Calculated properties

compound, case, method, d_avg(Zr–N) [Å], smallest intermolecular H–H separation [Å], intermolecular d_min(C···H) [Å], smallest intermolecular C–C separation [Å]
solid Zr(C15H28N3)(NMe2)3 (C15H28N3 has SMILES CN(C)C(=NC1CCCCC1)[N-]C1CCCCC1), "molecular crystal, space group P21/c, 4 formula units per primitive cell, hypothetical packing copied from the Ti analogue", rev-vdW-DF2, 2.162, 2.14, 2.82, 3.58